First-principles data

Within r2SCAN+U+rVV10, Reuss's bound at 300 K, Gd2Mo3O12 (#15) is found to have a Reuss-averaged bulk modulus at 300 K from r2SCAN with a Hubbard U correction of 76.1 GPa.
delafossite CuFeO2 (R-3m) was studied in r2SCAN+U, Reuss's bound at 300 K, where its Reuss-averaged bulk modulus at 300 K from r2SCAN with a Hubbard U correction equals 144.4 GPa. Measurements on it find a bulk modulus of 156 GPa (delafossite, powder, 3rd-order Birch-Murnaghan fit, high-pressure XRD).
Within r2SCAN+U, Reuss's bound at 300 K, Li2FeScO4 (#119) is found to have a Reuss-averaged bulk modulus at 300 K from r2SCAN with a Hubbard U correction of 111.3 GPa.
Within r2SCAN+U, Reuss's bound at 300 K, Gd2MoO6 (#15) is found to have a Reuss-averaged bulk modulus at 300 K from r2SCAN with a Hubbard U correction of 112.0 GPa.
Within r2SCAN+U, Reuss's bound at 300 K, Ni2GeO4 (Fd-3m) is found to have a Reuss-averaged bulk modulus at 300 K from r2SCAN with a Hubbard U correction of 200.2 GPa. Experimentally, it has a bulk modulus of 203 GPa.
Within r2SCAN+U, Reuss's bound at 300 K, Mg2MnWO6 (R3) is found to have a Reuss-averaged bulk modulus at 300 K from r2SCAN with a Hubbard U correction of 138.2 GPa.